diffusion of the W vacancy along the (112)[1-10] symmetric tilt grain boundary in C11b WSi2 by r²SCAN (remark: not checked against measurements) => energy of the defect at the boundary minus that of the same defect in bulk WSi2 -0.79 eV